Calculated properties

At the r2SCAN meta-GGA level, Zr3Sn2 (P4/mbm) shows an interband ε2 (0.5 eV) of 42, an interband ε2 (0.75 eV) of 34, an interband ε2 (1 eV) of 26, an interband ε2 (1.25 eV) of 25, an interband ε2 (1.5 eV) of 18 and an interband ε2 (2 eV) of 18.
According to r2SCAN meta-GGA, Ca2Ag3Sn4 (Fmmm) has a resistivity times mean free path along worst axis of 21.2 ×10⁻¹⁶ Ω m².